Simulation summary

Task: estimate the DFT-r2SCAN result for an In atom (bonded to 5 O; 3.03 Å from the defect) at an O vacancy holding one H (charge -1; as H on metal; the missing O was bonded to 1 In, 1 Ga and 2 Zn; nearest metals Zn at 1.8 Å, In at 2.0 Å, Ga at 2.2 Å, Zn at 2.3 Å and In at 3.4 Å) in InGaZnO$_{4}$ (amorphous, quench rate = 270 K/ps) (remark: not checked against measurements; a learned potential made the glass; it may ionize in a larger cell; metals trap two of the electrons, and in HSE06 such forms are almost never as stable as charge +1; includes a lasting rearrangement of the glass; without the cell's charged background, about 0.2 eV higher per unit of positive charge; with the core hole its sign may differ).
Answer: In 1s binding energy shift without final-state effects, relative to the In average in the defect-free film 0.16 eV and defect-induced initial-state shift in the In 1s binding energy of the same atom -0.17 eV